Calculated properties

splitting of a free IrH(CO)3 molecule into neutral Ir(CO)3 and H fragments | CCSD(T)//ωB97X-D3(BJ) (remark: not checked against measurements) | bond dissociation energy at 0 K: 3.40 eV
O3(a) → O2(a) + O(a) on the Pt(111) facet | harmonic transition-state theory on rev-vdW-DF2 (remark: this method missed its lab check on barriers; it probably has a faster way to split) | log10 of the forward rate constant in s⁻¹ (200 °C): 11.7 | log10 of the forward rate constant in s⁻¹ (300 °C): 11.8 | log10 of the forward rate constant in s⁻¹ (400 °C): 11.9 | log10 of the backward rate constant in s⁻¹ (300 °C, per site at unit coverages): -1.7 | log10 of the reaction probability per collision from the gas (300 °C): 0.0
In2O3 (Ia-3) with Nb on 3.12% of the In sites (9.5×10²⁰ cm⁻³), periodic array of neutral dopants, site beside 6 O, at the undoped r2SCAN lattice, site symmetry 2, no spin-orbit coupling | TASK on r²SCAN geometries (remark: not checked against measurements; another form is close in energy, and other methods may prefer it; its carriers are neither clearly free nor bound) | mean energy of the lowest Nb d level in the conduction band (above the valence band edge): 4.21 eV | bottom of the lowest Nb d level in the conduction band (above the valence band edge): 4.12 eV | top of the lowest Nb d level in the conduction band (above the valence band edge): 4.25 eV | filling of the lowest Nb d level in the conduction band: 6 % | share on Nb of the lowest Nb d level in the conduction band: 66 %
amorphous InGaZnO4 quenched at 3 K/ps, Ga atom (bonded to 4 O; 2.55 Å from the defect) at interstitial H (charge -1; as H on metal; nearest metals In at 1.8 Å, Ga at 1.9 Å, Ga at 2.5 Å, Ga at 2.8 Å and In at 3.8 Å) | r²SCAN (remark: such values missed their lab check; a learned potential made the glass; usually not the lowest form at this charge; includes a lasting rearrangement of the glass) | quadrupole coupling C_Q of ⁷¹Ga: 27.2 MHz | field-gradient asymmetry η: 0.29
Si(100)-(2×1) with H-Si-Si-H surface dimers, reaction Si-H* + AlMe3 → Si-AlMe2* + CH4 (ligand exchange on a hydrogen-ended surface), A = 1.18 nm² per surface cell | ωB97M-V//r²SCAN+rVV10 with a CCSD(T) cluster correction (remark: not checked against measurements) | activation barrier (from the adsorbed state): 1.21 eV | transition-state energy (relative to the separated reactants): 0.68 eV | reverse barrier (from the adsorbed products): 1.62 eV | overall barrier (largest rise from any state to a later one, desorption included): 1.21 eV
amorphous InGaZnO_x (In/Ga/Zn molar ratio 3/1/1), O atom (neighbours Ga at 1.88 Å (which has 4 O), In at 2.10 Å (4 O), In at 2.12 Å (5 O); 2.56 Å from the defect) at an O vacancy (charge +2; the missing O was bonded to 3 In; nearest metals In at 2.6 Å, In at 2.6 Å, In at 2.7 Å, In at 3.1 Å and In at 3.5 Å), 1 eV broadening, energies calibrated against the measured ZnO peak | LAK with a full core hole on r²SCAN geometries (remark: not checked against measurements; a learned potential made the glass) | peak cross-section of the O K-edge absorption (1st of 4 peaks): 0.95 Mb | peak cross-section of the O K-edge absorption (2nd of 4 peaks): 0.65 Mb | peak cross-section of the O K-edge absorption (3rd of 4 peaks): 0.54 Mb | peak cross-section of the O K-edge absorption (4th of 4 peaks): 0.33 Mb
Mo1 Pt2 in Immm, No. 71, (100) single crystal, transport along [010], fully diffuse surface scattering (p = 0) | PBEsol + a Boltzmann size-effect model (remark: not checked against measurements; its bulk resistivity comes from a calculation that missed its lab check; the lattice has imaginary phonons at 295 K in one or more functionals) | square-wire resistivity at 295 K (5 nm wide): 42.1 μΩ cm | square-wire resistivity at 295 K (10 nm wide): 29.4 μΩ cm | square-wire resistivity at 295 K (20 nm wide): 23.2 μΩ cm
clean m-ZrO2(-111), C atom (in C5H7O2; bonded to H and 2 C) of reacted acetylacetone (enol) (split into C5H7O2 (on Zr) and H (on O)), surface coverage 0.75 nm⁻² | r²SCAN+rVV10 (remark: other products may be lower) | bond length C-H: 1.08 Å | bond length C-C: 1.40 Å | height above the adsorbate-free surface's top heavy atom: 2.4 Å
isolated system of one neutral antimony atom and one neutral mercury atom, spin-polarized (unrestricted), lowest state found | scalar-relativistic r²SCAN | expectation value of S² (2.6 Å apart): 3.76 | expectation value of S² (2.8 Å apart): 3.76 | expectation value of S² (3 Å apart): 3.76
low quartz (SiO2), silver interstitial, total magnetization (μB): 0 for q = +1, 1 for q = 0 | HSE06 + one-dimensional multiphonon theory (remark: one charge is never the lowest (negative U); one vibration describes it poorly; from an extrapolated curve; near or past the s-wave limit, so it only shows fast capture; such values missed their lab check badly, and real capture can be far faster) | direct multiphonon capture cross-section at 300 K (electron capture at charge +1): 8.3e-12 cm² | direct multiphonon capture cross-section at 150 K (electron capture at charge +1): 1.5e-11 cm² | direct multiphonon capture cross-section at 450 K (electron capture at charge +1): 6.1e-12 cm² | direct multiphonon capture coefficient at 300 K (electron capture at charge +1): 0.00014 cm³/s | activation energy of the capture cross-section near 300 K (electron capture at charge +1): -0.02 eV
As1 B1 in F-43m, No. 216, phosphorus on an arsenic site at a coherent twin boundary (CTB) on (111), rotation twin boundary, defect charge 0, with respect to the same defect in the bulk | HSE06 on r²SCAN geometries (VASP) (remark: not checked against measurements) | site energy (1.1 Å from the fault's middle towards the cation face, in hexagonal stacking): 0.035 eV | site energy (1.7 Å from the fault's middle towards the anion face, in cubic stacking): 0.001 eV | site energy (3.8 Å from the fault's middle towards the cation face, in cubic stacking): -0.001 eV
amorphous Ga-Zn mixed oxide with a molar Ga-to-Zn ratio of 1:2, Ga atom (bonded to 4 O; 3.85 Å from the defect) at interstitial H (charge +1; as a hydroxyl; nearest metals Ga at 2.4 Å, Zn at 2.4 Å, Zn at 2.4 Å, Zn at 2.7 Å and Zn at 2.9 Å) | r²SCAN (remark: not checked against measurements; a learned potential made the glass; includes a lasting rearrangement of the glass; without the cell's charged background, about 0.2 eV higher per unit of positive charge; with the core hole its sign may differ) | initial-state Ga 1s binding-energy shift (relative to its element's mean in the defect-free film): -0.17 eV | initial-state Ga 1s binding-energy shift (relative to the same atom without the defect): -0.05 eV
Ga1 N1, chromium dopant on a gallium site, total magnetization (μB): 2 for q = +1, 3 for q = 0 | HSE06 | mass-weighted displacement ΔQ between the charge states (+1/0): 1.31 amu^½ Å | largest displacement of an atom between the charge states (+1/0): 0.15 Å
HfZrO4 in P-1, P on Hf's site, an ordered alloy | r²SCAN with HSE06 band edges (remark: this method missed its lab check) | highest stable charge: 1 e | lowest stable charge: -1 e
a-HfO2 (6.7 OH/nm²), reaction [C4H9S]* + HfCl4 → Cl* + [C4H9S]HfCl3 at a full inhibitor layer of butanethiol (bound by BuSH + OH* → C4H9S* + H2O; 3.3 per nm²), A = 1.19 nm² per cell | HSE06-D3(BJ)//r²SCAN+rVV10 (remark: not checked against measurements; one patch of a glass that a learned potential made) | reaction energy (from the separated reactants to the separated products): 0.39 eV
reaction CH3C(O)CHCHCHCH* + O* → CH2C(O)CHCHCHCH* + OH* on the Rh(111) surface | rev-vdW-DF2 (remark: this method missed its lab check; the barrier may be too low, as DFT didn't follow the whole path) | activation barrier from the separately adsorbed reactants: 1.07 eV
a-SiC:H with 42 at.% H (modeled as Si40C44H60), reaction Si-C + H2O → Si-OH + H-C of one molecule with one Si-C bond, lowest value found among bonds of this type | r²SCAN+rVV10 (remark: this method missed its lab check on reaction energies; the glass is a bond-switching model) | reaction energy (from the free gas and the empty glass, negative if favourable): -1.70 eV
amorphous InGaZnO_x (In/Ga/Zn molar ratio 1/3/6), Zn atom (neighbours O at 1.87 and 1.90 Å; nearest metal Zn at 2.90 Å; 1.74 Å from the defect) with the most spin in its sphere at an O vacancy (charge +1; the missing O was bonded to 1 Ga and 3 Zn; nearest metals Zn at 1.7 Å, Zn at 2.0 Å, Zn at 2.6 Å, Ga at 2.7 Å and Ga at 3.4 Å) | HSE06 on r²SCAN geometries (remark: a learned potential made the glass; this form is never the stable one in HSE06) | net s spin on the atom (in its PAW sphere): 0.114 electrons | net p spin on the atom (in its PAW sphere): 0.072 electrons | net d spin on the atom (in its PAW sphere): 0.001 electrons
3C-SiC in F-43m, No. 216, sodium dopant on a silicon site, defect conc. 1E20/cm³, zero charge, 3 unpaired e⁻ | PBEsol (partly with r²SCAN force constants) + T-matrix and Boltzmann transport (remark: the same calculation in r2SCAN missed its lab check; leaves out scattering by the defect's spin or reorientation; the change in the bonds probably reaches beyond the atoms calculated; from a small supercell, whose images affect the defect strongly) | mean phonon-defect scattering rate (2 THz): 0.62 ns⁻¹ | mean phonon-defect scattering rate (3 THz): 4.1 ns⁻¹ | mean phonon-defect scattering rate (4 THz): 26 ns⁻¹ | mean phonon-defect scattering rate (6 THz): 160 ns⁻¹ | mean phonon-defect scattering rate (8 THz): 130 ns⁻¹ | mean phonon-defect scattering rate (12 THz): 120 ns⁻¹
the gas-phase dissociative ionization e⁻ + SiMe3 → SiMe2⁺ + CH3 + 2 e⁻ | PBE0-D3(BJ)//ωB97X-D3(BJ) (remark: not checked against measurements) | thermochemical threshold energy at 0 K: 10.40 eV
(Li, P)-codoped w-GaN with Li on 12.5% and P on 12.5% of cation sites, zero pressure, one Ga36Li6P6N48 SQS | HSE06 (remark: this method missed its lab check) | calculated band gap (counting any defect levels): 2.3 eV
the reaction W((CH3)3CN)2(CH3NCH2)(N(CH3)2)* → W((CH3)3CN)2(N(CH3)2)* + CH3NCH2* on Si-terminated tetragonal WSi2(112) | rev-vdW-DF2 (remark: this method puts whole depositions too far uphill; the surface itself rearranges) | reaction energy (each species adsorbed separately): -0.85 eV
ScF3(100) at its fivefold site, reaction Sc* + 3 F* + HCl(g) → Sc vacancy + ScF2Cl(g) + HF(g) at a top Sc atom (originally bonded to 5 F), 1.62 nm² cell | r²SCAN+rVV10 (remark: this method missed its lab check on which materials etch; the vacancy's form may be peculiar to r2SCAN+rVV10) | overall reaction energy per atom removed: 5.51 eV
second intermediate in the aqueous cleavage of the Ge-F bond of [GeF4-F]⁻ by water, 3 further explicit waters, in pure water, associative path; at this point: adduct | ωB97M-V/SMD//B3LYP-D4 | Ge-F Wiberg bond order (bond to the leaving group): 0.47 | intrinsic atomic orbital charge on the central Ge: 1.86 e | intrinsic atomic orbital charge on the leaving F: -0.61 e | Ge-O Wiberg bond order (new bond): 0.56